Computed values

the reaction [Sn(H2O)5]²⁺ + C2H2N3⁻ ⇌ [Sn(C2H3N3)(OH)(H2O)2]⁺ + 2 H2O in aqueous solution (ligand, in any protonation state: 1,2,4-triazole) was studied in PBE0-D3(BJ)/SMD//B3LYP-D4 with 12 explicit outer waters (remark: the same calculation in ωB97M-V/SMD missed its lab check; the method's mean absolute error on like measurements is 2.2 log units), where its log10 of the stability constant at 25 °C equals 8.0. Within PBEsol + Boltzmann transport, F/RhSi(010), MnP-type substrate, one adsorbed F atom per cell (142 Å² surface cell) (remark: the same calculation in r2SCAN missed its lab check on pure metals) is found to have a non-specularity 1 − p of electron scattering (0 if specular) of 0.751, a Δρ·d per surface, thick-film limit, averaged over current directions of 143.90 μΩ cm nm, a resistivity increase due to surface scattering times film thickness, per surface, for thick films carrying current along [100] of 238.25 μΩ cm nm, a resistivity increase due to surface scattering times film thickness, per surface, for thick films carrying current along [001] of 49.56 μΩ cm nm, a defect cross-section for diffuse scattering of 2.5 Å² and a rise in ρd above the clean-surface value, normalised to one defect per nm² of 4.86 μΩ cm nm. Within PBEsol (partly with r2SCAN force constants) + T-matrix and Boltzmann transport, Sn at the Sb position in aluminum antimonide (AlSb) (charge -1, no free-carrier scattering, 1e20 defects/cm³, 300 K, relaxation-time approximation) (remark: the same calculation in r2SCAN missed its lab check on dopants that give free carriers; the defect's scattering is probably a little low; the change in the bonds probably reaches beyond the atoms calculated) is found to have a phonon frequency f_50 at 50% of the accumulated κ_ph of 1.2 THz and a phonon mean free path at 50% cumulative thermal conductivity of 510 nm. (10-10)-oriented β-Si3N4 with HCl adsorbed on its bare surface to an areal density of 0.8 nm⁻² (1.32 nm² cell) was studied in r2SCAN+rVV10 (remark: a rebuilt layer, which a real surface needn't reach), where its mean net atomic charge (Bader) of added Cl with 1 Si neighbours equals -0.79 e and its average Cl-Si distance for added Cl with 1 bonded Si neighbors equals 2.038 Å. O interstitial in a TaN(001)/amorphous Al2O3/TaN(001) stack (2.9 Å inside the electrode from interface 1, 8.0×10¹³ per cm²) was studied in DFT-PBEsol (remark: one site in one model; the defect moves or rebonds away from this site; includes a wider rearrangement of the stack; another form of the defect shifts it differently; only its sign was checked against measurements), where its ΔSBH for electrons (positive = increase in effective work function) equals 0.28 eV. P at the O position in indium gallium zinc oxide (InGaZnO4) (space group P2/m) (with its cations ordered, on the O site with 2 Ga + 2 Zn neighbours at a mean 2.03 Å, net spin 1 μB at charge 0 and 0 μB at charge -1, in a metastable form at charge -1) was studied in HISS (remark: one charge is never the lowest (negative U)), where its ΔQ (0/-1) equals 5.00 amu^½ Å and its maximum atomic displacement between charge states 0 and -1 equals 0.38 Å. Within rev-vdW-DF2//r2SCAN+rVV10, pyrrole adsorbed on bare Si(100), with buckled dimers (p(2×2)) (coverage 0.85 per nm², intact) (remark: the same calculation in r2SCAN+rVV10 missed its lab check) is found to have an E_ads (negative for stable adsorption) of -1.56 eV. Within a collision-limit estimate on ωB97M(2)//PBE0-D3(BJ), the gas-phase reaction Si(OMe)3(OEt) → Si(OMe)3 + OEt (remark: not checked against measurements) is found to have an upper limit of log10 k∞ (k∞ in s⁻¹) at 200 °C of -37.2, an upper limit of log10 k∞ (k∞ in s⁻¹) at 300 °C of -27.2 and an upper limit of log10 k∞ (k∞ in s⁻¹) at 400 °C of -20.1. The model's 2 Si atoms bonded to three Si and one O in the Si in a stack of Al2O3/SiO2 on Si(001) was studied in PBEsol on HSE06 geometries (remark: atoms' shifts narrowly missed their lab check; one small model of the interface; the frozen core made Si's shifts 12% too large in test molecules), where its average Si 2p binding-energy shift in the initial-state approximation, referenced to the mean of the interior Si atoms equals 0.53 eV, its minimum initial-state Si 2p core-level shift relative to the mean line inside the Si equals 0.44 eV and its highest initial-state silicon 2p binding energy minus the corresponding mean inside the Si equals 0.62 eV. the fcc Rh(111)/Ir(111) bimetal junction with fcc Ir (the lowest in energy of 3 small samples, listed from the bottom up, strained by up to 0.6%, close-packed rows parallel, with about 50% of the atoms exchanged at random between the two interfacial planes) was studied in DFT-r2SCAN (remark: the mixing is imposed, and needn't be stable), where its d_min(Rh–Ir) across the lower Rh/upper Ir interface equals 2.68 Å. An O atom (bonded to 2 In, 1 Ga and 1 Zn; 3.32 Å from the defect) at an O vacancy holding two H (charge +2; as one H on metal and a hydroxyl; the missing O was bonded to 3 In; nearest metals In at 2.0 Å, In at 2.3 Å, In at 2.6 Å, In at 2.9 Å and In at 3.3 Å) in amorphous mixed oxide of indium, gallium and zinc in the atomic proportions 5:1:6 was studied in DFT-r2SCAN (remark: such values missed their lab check; a learned potential made the glass), where its NQCC C_Q for ¹⁷O equals 1.92 MHz and its electric field gradient asymmetry parameter equals 0.83. Within r2SCAN molecular dynamics, a recoiling O atom in aluminum oxide (Al2O3) (corundum structure, bonded to 4 Al, 190-atom cell at 0 K, kicked about 3° off the line of one of its bonds, away from that neighbour, 45° from pointing at a bonded neighbour, 60° from the c axis, on a line that passes 1.0 Å from the O atom 4.5 Å ahead, one trajectory after a recoil of 35.7 eV) is found to have an instantaneous KE of the primary recoil (t = 2.71 fs) of 32.56 eV, an instantaneous KE of the primary recoil (t = 3.81 fs) of 29.71 eV, an instantaneous KE of the primary recoil (t = 5.52 fs) of 24.35 eV, an instantaneous KE of the primary recoil (t = 8.69 fs) of 16.76 eV, an instantaneous KE of the primary recoil (t = 12.51 fs) of 14.56 eV and an instantaneous KE of the primary recoil (t = 18.45 fs) of 12.50 eV. Within DFT-r2SCAN, interstitial N in bixbyite In2O3 (space group Ia-3) (in its lowest form at each charge) (remark: the supercell may bias an open shell's anisotropy; not checked against measurements) is found to have a lowest principal value of the elastic dipole tensor for q = +1, E_F = E_VBM (positive = expansive) of 7.5 eV, an intermediate principal value of the elastic dipole tensor (positive = expansive) for charge state +1, Fermi level at the VBM of 10.1 eV and a largest principal value of the elastic dipole tensor in charge state +1 with the Fermi level at the VBM (positive for lattice expansion) of 15.6 eV. Within DFT-PBEsol, the band of the bend of OH bonded to two Hf (the 4th highest in wavenumber of 4 such; one mode per cell) at the reacting site after the step O-H* + Hf(OMe)4 → O-Hf(OMe)3* + MeOH on hydroxylated (-111)-oriented monoclinic HfO2 surface with 2.3 × 10¹⁴ terminal and 2.3 × 10¹⁴ bridging OH per cm² (1.3 nm² cell) (remark: not checked against measurements; the product may have lower forms) is found to have a surface-normal component of the infrared intensity per cell of 33 km/mol. Interstitial Si in C (space group Fd-3m) (charge -1, 1 unpaired electron, no free-carrier scattering, 1e20 defects/cm³) was studied in HSE06 (partly with r2SCAN force constants) + T-matrix and Boltzmann transport (remark: the same calculation in r2SCAN missed its lab check on dopants that give free carriers; leaves out scattering by the defect's spin or reorientation; from a small supercell, whose images affect the defect strongly), where its average defect scattering rate of 4 THz phonons from the force-constant difference alone equals 0.74 ns⁻¹, its average defect scattering rate of 6 THz phonons from the force-constant difference alone equals 7.2 ns⁻¹, its average defect scattering rate of 8 THz phonons from the force-constant difference alone equals 210 ns⁻¹, its average defect scattering rate of 12 THz phonons from the force-constant difference alone equals 52 ns⁻¹, its average defect scattering rate of 16 THz phonons from the force-constant difference alone equals 160 ns⁻¹ and its average defect scattering rate of 24 THz phonons from the force-constant difference alone equals 130 ns⁻¹. Within r2SCAN-D4/SMD//B3LYP-D4 with no outer waters, the reaction of [Cu(H2O)6]²⁺ with C2H2N3⁻ in water to give [Cu(C2H2N3)(H2O)5]⁺ and H2O (ligand, in any protonation state: 1,2,4-triazole) (remark: the same calculation in ωB97M-V/SMD missed its lab check; the method's mean absolute error on like measurements is 8.8 log units) is found to have a log10 of the stability constant at 25 °C of 14.6. gaseous MoO2Cl(OMe) (name: chloro(methoxo)dioxomolybdenum) was studied in binary-encounter-Bethe (BEB) theory on Hartree-Fock orbitals with an ωB97M-V threshold (remark: not checked against measurements; Hartree-Fock's electronic state may differ from DFT's), where its total cross section for ionization by electron impact at 100 eV equals 12.8 Å², its total cross section for ionization by electron impact at 200 eV equals 10.8 Å², its total cross section for ionization by electron impact at 500 eV equals 6.67 Å² and its total cross section for ionization by electron impact at 1000 eV equals 4.13 Å². Within DFT (LDA), tetragonal (P42/nmc) Hf0.5Zr0.5O2 with Mn on 6.25% of the cation sites and compensating vacancies on 3.12% of the O sites (stress-free, one quasi-random Hf15Zr15Mn2O62 cell) (remark: not checked against measurements) is found to have an average high-frequency dielectric constant ε_∞ of 5.43. Within PBEsol + harmonic transition-state theory on rescaled r2SCAN geometries and vibrations, H hopping between interstitial positions in tantalum nitride (Ta2N) (space group P-31m) (no tunneling, in the fastest direction, within the (001) plane) (remark: not checked against measurements; reaching this path from the most stable site may cost more) is found to have a base-10 logarithm of the diffusivity D (m²/s) at 100 °C of -14.6, a base-10 logarithm of the diffusivity D (m²/s) at 400 °C of -11.0, a base-10 logarithm of the diffusivity D (m²/s) at 800 °C of -9.4, a diffusion E_a (local Arrhenius slope, 400 °C) of 0.59 eV and a log₁₀[D₀/(m² s⁻¹)] at 400 °C of -6.6. B on C's site in 4H-SiC (space group P63mc) (4H polytype, charge 0, spin 1/2, on the quasi-cubic site of C, about C1 symmetry, nucleus: Si with 3 C at 1.87 to 1.91 Å and 1 B at 1.97 Å, 1.97 Å from the atom with the most spin) was studied in DD-PBE0 on HSE06 geometries (remark: the isotropic part lacks core polarization), where its ²⁹Si a_iso equals -12.5 MHz and its axial component b of the ²⁹Si hyperfine tensor (A∥ = a + 2b) equals -14.3 MHz. B-doped 4H-SiC (P6₃mc, 1.3×10²¹ cm⁻³, 2.78% of C sites substituted) (periodic array of neutral dopants, site beside 4 Si (quasi-cubic), at the undoped r2SCAN lattice, site symmetry 3m, no spin-orbit coupling) was studied in LAK on r2SCAN geometries (remark: not checked against measurements; another form is close in energy, and other methods may prefer it; its carriers are neither clearly free nor bound; the valence band edge is ill-defined), where its computed average position of the spin-majority impurity-derived gap band with respect to the valence band top equals 0.06 eV, its computed lower edge of the spin-up (majority) impurity band in the bandgap relative to E_V equals -0.29 eV, its computed upper edge of the majority-spin impurity band in the gap, measured from the valence band maximum equals 0.29 eV, its proportion of majority-spin in-gap impurity band states occupied by electrons equals 84 %, its in-gap IB weight on B (majority spin, ↑) equals 17 % and its fraction of the majority-spin in-gap impurity band localized on the nearest neighbors of B equals 16 %. interstitial H near the interfaces of the Si(110)/SiO2/HfO2 stack (2.3 Å into the amorphous HfO2 from interface 3, the second interface of SiO2 with HfO2, bonded to 1 O at charge +1, bonded to 3 Hf at charge -1) was studied in DFT-r2SCAN (remark: one site in one model; one charge is only metastable; its depth differs with its charge; the same calculation in HSE06 missed its lab check), where its defect level (+1/0) above E_V of silicon equals 2.53 eV and its defect level (+1/-1) above E_V of silicon equals 0.92 eV. the product complex of the gas-phase ligand exchange In(CH3)3 + BH3 → InH(CH3)2 + BH2CH3 (singlet) was studied in ωB97X-D3(BJ), where its entropy minus the summed entropies of the isolated reactants, all at 1 bar and 298 K equals -151.3 J/(mol K), its internuclear distance R(In–B) of the additional bond between the two reactant fragments equals 2.42 Å, its Mayer bond index of the additional In–B bond joining the two reactants equals 0.29, its internuclear distance R(In–H) of the additional bond between the two reactant fragments equals 1.97 Å, its Mayer bond index of the additional In–H bond joining the two reactants equals 0.32 and its Hirshfeld fragment charge (first reactant) equals 0.25 e. Within LC-ωPBE-D3(BJ)/SMD//B3LYP-D4, the aqueous oxidation of the Ge-Ge bond of GeH(SiH3)2-GeH3 (a cluster model of SiGe) by HO2⁻ (3 further explicit waters, etchant at 1 mol/L, an alternative to the lowest path found, one-step oxidation) (remark: this method missed its lab check; ωB97M-V's barriers for Ge and SiGe are far above those from measured etch rates) is found to have a Gibbs free energy of activation ΔG‡ at 25 °C for the greatest climb from the reactants or any previously reached minimum of 148.2 kJ/mol.